Q: What does LAK give for RhCu5 in C2/m, no. 12?
A: The density of states within about 0.2 eV of the Fermi level is 0.418 states/eV per atom.

Task: estimate the HSE06 result for V5Ru3 in P4/mmm (+2.25% biaxial strain in the (001) plane).
Answer: density of states within about 0.2 eV of the Fermi level 0.717 states/eV per atom, energy relative to the unstrained cell 21.98 meV/atom and mean in-plane stress, positive in tension 11.71 GPa